Computed values

r2SCAN+U predicts that ZnFeF4 (No. 13) has a density of 4.64 g/cm³ and an energy above competing phases of 15 meV/atom.
r²SCAN predicts that Ag2InAlO4 (P-3m1) has a density of 6.82 g/cm³, an energy above competing phases of 96 meV/atom and a cohesive energy of 4.50 eV/atom.
r2SCAN+rVV10 predicts that PdIn3Sn4 (No. 139) has a density of 7.99 g/cm³, an energy above competing phases of 262 meV/atom, a cohesive energy of 3.21 eV/atom and a states at Fermi level of 0.39 per eV per atom.
r²SCAN predicts that ScNbSb (No. 139) has a density of 6.77 g/cm³, an energy above competing phases of 35 meV/atom, a cohesive energy of 5.03 eV/atom and a states at Fermi level of 0.60 per eV per atom.
r²SCAN gives ScTi2N (No. 65) a density of 4.25 g/cm³, an energy above competing phases of 74 meV/atom, a cohesive energy of 5.56 eV/atom and a states at Fermi level of 0.87 per eV per atom.
r²SCAN gives ScMo2O6 (No. 14) a density of 5.42 g/cm³, an energy above competing phases of 32 meV/atom, a cohesive energy of 6.15 eV/atom and a states at Fermi level of 0.32 per eV per atom.
r2SCAN+U predicts that LuCrO4 (I41/amd) has a density of 6.39 g/cm³ and an energy above competing phases of -7 meV/atom.
r²SCAN predicts that Ca3SnN3 (R-3) has a density of 3.61 g/cm³, an energy above competing phases of 59 meV/atom and a cohesive energy of 4.21 eV/atom.
r²SCAN predicts that TiPd2 (I4/mmm) has a density of 9.47 g/cm³, an energy above competing phases of -6 meV/atom, a cohesive energy of 4.93 eV/atom and a states at Fermi level of 0.65 per eV per atom.
r²SCAN gives MnRuSn (No. 12) a density of 9.44 g/cm³, an energy above competing phases of 56 meV/atom, a cohesive energy of 4.38 eV/atom and a states at Fermi level of 0.31 per eV per atom.
r²SCAN gives KLa2NbO6 (No. 12) a density of 5.32 g/cm³, an energy above competing phases of -32 meV/atom and a cohesive energy of 6.51 eV/atom.
r²SCAN predicts that Y2Ru3Ga9 (No. 63) has a density of 7.94 g/cm³, an energy above competing phases of -3 meV/atom, a cohesive energy of 4.35 eV/atom and a states at Fermi level of 0.42 per eV per atom.
r2SCAN+rVV10 predicts that KNdGeS4 (No. 4) has a density of 3.54 g/cm³ and an energy above competing phases of -31 meV/atom.
r2SCAN+rVV10 predicts that CdMnGa4S8 (No. 81) has a density of 3.80 g/cm³, an energy above competing phases of 2 meV/atom and a cohesive energy of 3.84 eV/atom.
optB86b-vdW predicts that Nb3Se2 (No. 139) has a density of 7.45 g/cm³, an energy above competing phases of 24 meV/atom and a states at Fermi level of 0.40 per eV per atom.
r2SCAN+rVV10 predicts that NaLiMgGe (No. 216) has a density of 2.88 g/cm³, an energy above competing phases of 44 meV/atom and a cohesive energy of 2.42 eV/atom.
r²SCAN gives NaPd2Te3 (No. 166) a density of 6.12 g/cm³, an energy above competing phases of 34 meV/atom, a cohesive energy of 3.20 eV/atom and a states at Fermi level of 0.05 per eV per atom.
r²SCAN gives ZrFe3 (No. 194) a density of 7.51 g/cm³, an energy above competing phases of 24 meV/atom, a cohesive energy of 5.05 eV/atom and a states at Fermi level of 0.50 per eV per atom.
r²SCAN gives Pd2NbAl (No. 225) a density of 8.81 g/cm³, an energy above competing phases of 147 meV/atom, a cohesive energy of 5.04 eV/atom and a states at Fermi level of 0.55 per eV per atom.
r²SCAN gives TaVO5 (No. 62) a density of 4.50 g/cm³, an energy above competing phases of -39 meV/atom and a cohesive energy of 6.67 eV/atom.
r²SCAN gives ZrVAs (No. 62) a density of 7.20 g/cm³, an energy above competing phases of 6 meV/atom, a cohesive energy of 5.38 eV/atom and a states at Fermi level of 0.26 per eV per atom.
r²SCAN predicts that Mn2Fe3Ge (I41/amd) has a density of 7.65 g/cm³, an energy above competing phases of 98 meV/atom, a cohesive energy of 4.05 eV/atom and a states at Fermi level of 0.51 per eV per atom.
r²SCAN gives V2Al (No. 69) a density of 5.14 g/cm³, a cohesive energy of 4.50 eV/atom and a states at Fermi level of 0.72 per eV per atom.
r²SCAN predicts that HfCrSi (No. 62) has a density of 9.04 g/cm³, an energy above competing phases of -27 meV/atom, a cohesive energy of 5.44 eV/atom and a states at Fermi level of 0.53 per eV per atom.
r2SCAN+rVV10 predicts that Nb2Mn3Al (No. 194) has a density of 7.16 g/cm³, an energy above competing phases of -13 meV/atom, a cohesive energy of 4.81 eV/atom and a states at Fermi level of 0.58 per eV per atom.
r²SCAN predicts that Dy6TlSi2 (No. 71) has a density of 8.72 g/cm³, an energy above competing phases of 16 meV/atom and a states at Fermi level of 0.59 per eV per atom.
r²SCAN predicts that Rh2Sn3S3 (No. 148) has a density of 6.55 g/cm³, an energy above competing phases of -59 meV/atom and a cohesive energy of 4.33 eV/atom.
r2SCAN+rVV10 predicts that Mn5O8 (C2/m) has a density of 5.05 g/cm³, an energy above competing phases of -8 meV/atom and a cohesive energy of 5.21 eV/atom. Experimentally, it has a density of 4.85 g/cm³ (monoclinic, 293 K).
r²SCAN predicts that C49 HfSi2 (No. 63) has a density of 8.03 g/cm³, an energy above competing phases of 10 meV/atom, a cohesive energy of 5.79 eV/atom and a states at Fermi level of 0.21 per eV per atom. Experimentally, it has a density of 8.03 g/cm³ (orthorhombic, theoretical (X-ray) density).
r²SCAN gives Mg3SnO (Pm-3m) a density of 4.21 g/cm³, an energy above competing phases of 204 meV/atom, a cohesive energy of 3.39 eV/atom and a states at Fermi level of 0.08 per eV per atom.
r²SCAN gives Y2BeO4 (Pnma) a density of 4.58 g/cm³, an energy above competing phases of 26 meV/atom and a cohesive energy of 6.92 eV/atom.
r²SCAN predicts that MgBe2Se3 (No. 36) has a density of 3.89 g/cm³, an energy above competing phases of 34 meV/atom and a cohesive energy of 3.90 eV/atom.